Sr2LaRuO6 (P-1, No. 2), on the lattice of Ba2LaRuO6 / HSE06 hybrid DFT / calculated VBM–CBM gap: 2.28 eV